DFT results

With r2SCAN, we obtain for Y₂SiCrO₈ (No. 82) a lattice constant a of 4.954 Å, a lattice constant c of 11.12 Å, a density of 4.698 g/cm³, a mean distance to the nearest neighbour of 1.776 Å, a shortest distance from Si to its first shell of neighbours of 1.656 Å and a longest distance from Si to its first shell of neighbours of 1.656 Å.

Calculations on TaAl₈ (No. 139) (fixed CrAl₈ cell) with r2SCAN yield a density of states within about 0.2 eV of the Fermi level of 0.507 states/eV per atom.